Calculated properties

MACE-MPA-0 (machine-learned potential) run on InGa3Al2Sb6 (P3m1, #156), neutral gallium vacancy (V_{Ga}) (site 2 of 3), relative to the pure elements, supercell of 36 atoms finished: formation energy E_f = 1.59 eV
DFT-r2SCAN run on tungsten digermanide (I4/mmm, #139), neutral germanium vacancy (V_{Ge}), supercell size: 48 atoms, chemical potential limit: W-rich finished: formation energy E_f = 1.10 eV
WC run on SrAgAs (P63/mmc, #194), neutral arsenic antisite on the silver site (As_{Ag}), relative to the pure elements, supercell of 24 atoms (remark: doubtful: it includes the strain energy of another functional's geometry) finished: formation energy E_f = 0.64 eV
DFT (LDA) run on 6H-carborundum (P63mc, #186), neutral silicon self-interstitial (Si_{i}), supercell size: 48 atoms, chemical potential limit: C-rich (remark: doubtful: it includes the strain energy of another functional's geometry) finished: formation energy E_f = 8.97 eV
PET-OMAD-S (machine-learned potential) run on MAX-phase Ti2CGe, neutral germanium vacancy (V_{Ge}), relative to the pure elements, supercell of 32 atoms finished: formation energy E_f = 2.44 eV
PBE+D3(BJ) run on HfZrS4 (P-3m1), neutral O interstitial, under +1.5% of biaxial strain in the (0001) plane, 24-atom cell, from the pure elements finished: formation energy E_f = -1.30 eV
PET-OMat-S+D3(BJ) (machine-learned potential) run on Ga5PAs4 (Cm, #8), neutral arsenic vacancy (V_{As}) (site 1 of 4), relative to the pure elements, supercell of 30 atoms finished: formation energy E_f = 2.93 eV
DFT-r2SCAN run on Rb2IrF6 (P-3m1), neutral F interstitial, 27-atom cell, from the pure elements (remark: doubtful: it includes the strain energy of another functional's geometry) finished: formation energy E_f = -0.84 eV
DFT-r2SCAN run on MgSnP2 (I-42d), neutral Mg-on-Sn antisite, 32-atom cell, from the pure elements (remark: doubtful: it includes the strain energy of another functional's geometry) finished: formation energy E_f = 1.36 eV
SevenNet-l3i5 (machine-learned potential) run on TiTaSi4 (F222, #22), neutral tantalum vacancy (V_{Ta}), relative to the pure elements, supercell of 36 atoms finished: formation energy E_f = 3.02 eV
PET-OMAD-S (machine-learned potential) run on HfPtSi2 (Pmc21, #26), neutral silicon vacancy (V_{Si}) (next to 4 Hf, 2 Pt and 4 Si), relative to the pure elements, supercell of 32 atoms finished: formation energy E_f = 2.39 eV
r2SCAN+rVV10 run on NbSnS2Se2 (P3m1, #156), neutral sulfur self-interstitial (S_{i}), relative to the pure elements, supercell of 24 atoms (remark: doubtful: it includes the strain energy of another functional's geometry) finished: formation energy E_f = 1.47 eV
DFT-PBE run on Ge3Si (P3m1, #156), neutral interstitial oxygen (O_{i}), supercell size: 32 atoms, chemical potential limit: Si-rich (remark: doubtful: it includes the strain energy of another functional's geometry) finished: formation energy E_f = -1.85 eV
DFT-PBE run on KLi2PS4 (I-42m, #121), neutral sulfur antisite on the phosphorus site (S_{P}), relative to the pure elements, supercell of 32 atoms finished: formation energy E_f = 3.48 eV
PET-OMat-S+D3(BJ) (machine-learned potential) run on In2GaAlN4 (I-42m), neutral Ga vacancy, 32-atom cell, from the pure elements finished: formation energy E_f = 7.01 eV
DFT-PBEsol run on Li2AgIn (F-43m, #216), neutral silver vacancy (V_{Ag}), relative to the pure elements, supercell of 32 atoms finished: formation energy E_f = 1.24 eV